Computed values

| Formula | Space group | Theory | dE_g/d ln V of the lowest direct gap (HSE06) [eV] |
|---|---|---|---|
| CsMgSTe$_2$Y | Cmcm, #63 | HSE06 under pressure (with r²SCAN+rVV10's cells and pressures) | 1.81 |
| I$_4$SiSr$_4$ | P2$_1$/m, #11 | HSE06 under pressure (with r²SCAN+rVV10's cells and pressures) | 1.40 |
| Hf-Au-Al compound HfAuAl | F$\bar{4}$3m, #216 | HSE06 under pressure (with r²SCAN's cells and pressures) | -0.23 |
| Cs$_5$N$_3$Se$_2$ | I4/mcm, #140 | HSE06 under pressure (with r²SCAN's cells and pressures) | 0.65 |
| CsNa$_2$Pb$_2$Cl$_7$ (cesium sodium lead chloride) | P4/mmm, #123 | HSE06 under pressure (with r²SCAN's cells and pressures) | 3.56 |
| PbPdF$_6$ (lead palladium fluoride) | R$\bar{3}$, #148 | HSE06 under pressure (with r²SCAN's cells and pressures) | 2.03 |
| P$_2$S$_8$Sr$_3$ | P$\bar{3}$m1, #164 | HSE06 under pressure (with r²SCAN+rVV10's cells and pressures) | 2.90 |
| K2ZnSiTe4 | C2 | HSE06 under pressure (with r²SCAN's cells and pressures) | 0.36 |
| RbAgF2 | Cmcm | HSE06 under pressure (with r²SCAN's cells and pressures) | 3.93 |
| PbHgF$_6$ (lead mercury fluoride) | R$\bar{3}$, #148 | HSE06 under pressure (with r²SCAN's cells and pressures) | -0.77 |
| NaAuF$_4$ (sodium gold fluoride) | I4/mcm, #140 | HSE06 under pressure (with r²SCAN's cells and pressures) | 1.14 |
| Cs$_4$MgCdSe$_4$ (cesium magnesium cadmium selenide) | I222, #23 | HSE06 under pressure (with r²SCAN+rVV10's cells and pressures) | -3.75 |